DFT results

Calculations on Au2ZnGeSe4 (I-42m) with LDA (remark: doubtful: it includes the strain energy of another functional's geometry) yield a formation energy of -0.13 eV per atom.

With r²SCAN, we obtain for Au4Al3 (I4/mmm) a formation energy of -0.36 eV per atom.

Calculations on Y4RuNi3 (P4/mmm) with HSE06 yield a formation energy of -0.41 eV per atom.

Calculations on MnCo3 (Pm-3m) with PET-OMat-S (machine-learned potential) yield a formation energy of 0.04 eV per atom.

Calculations on Sr2BN2H (R-3m) with PET-MAD-S 1.6 (machine-learned potential) yield a formation energy of -1.08 eV per atom.

With vdW-DF-cx, we obtain for KCuAgBiCl6 (R3) (remark: doubtful: it relaxed to a cell whose proportions differ from the given one's by over 8%) a formation energy of -1.11 eV per atom.

Calculations on TiMoZnAl (Pmmm) with vdW-DF3-opt1 (remark: doubtful: it includes the strain energy of another functional's geometry) yield a formation energy of -0.26 eV per atom.

Calculations on Y3Ru2Ni (P4/mmm) with r²SCAN+rVV10 yield a formation energy of -0.35 eV per atom.

With GGA-PBEsol, we obtain for Pd4SO3 (I-42m) a formation energy of -0.47 eV per atom.

Calculations on ordered PbGe3.5Si0.5 (Cm) with r²SCAN yield a formation energy of 0.14 eV per atom.

Calculations on Sn3Zn3Te5Se (Cm) with PET-OMAD-S (machine-learned potential) (remark: doubtful: it includes the strain energy of another functional's geometry) yield a formation energy of -0.24 eV per atom.

With MACE-MPA-0 (machine-learned potential), we obtain for HfZrMoNi (P4mm) a formation energy of -0.26 eV per atom.

Calculations on MoVSi2 (P2/m) with GGA-PBEsol yield a formation energy of -0.26 eV per atom.

With r²SCAN+D4, we obtain for Na2CuGaF6 (C2/m) a formation energy of -2.59 eV per atom.

Calculations on Ag8Ge (I4/mmm) with SevenNet-0 (machine-learned potential) yield a formation energy of 0.04 eV per atom.

Calculations on SrAu2GeS2Se2 (C2) with PET-OMat-S (machine-learned potential) yield a formation energy of -0.68 eV per atom.

Calculations on Mo2TiS5Se (Cm) with vdW-DF-cx (remark: doubtful: it includes the strain energy of another functional's geometry) yield a formation energy of -1.10 eV per atom.

With PET-OMAD-S (machine-learned potential), we obtain for MgSnCu3Ag (R3m) a formation energy of -0.09 eV per atom.

With LAK, we obtain for H6S2IBr (R3m) (remark: doubtful: it includes the strain energy of another functional's geometry) a formation energy of -0.28 eV per atom.

Calculations on ordered Mg0.8Zn0.2S0.4Se0.2Te0.4 (Cm) with GGA-PBEsol yield a formation energy of -0.99 eV per atom.

With r²SCAN+rVV10, we obtain for ZrMoSe3Te (P3m1) a formation energy of -0.92 eV per atom.

With TPSS, we obtain for ordered ZrTa0.5Nb2.5S6 (P1) (remark: doubtful: it includes the strain energy of another functional's geometry) a formation energy of -1.11 eV per atom.

Calculations on Cd3SnTe4 (I-42m) with HSE06 (remark: doubtful: it includes the strain energy of another functional's geometry) yield a formation energy of -0.41 eV per atom.

Calculations on BaBiO3 (R3) with HSE06 yield a formation energy of -1.71 eV per atom.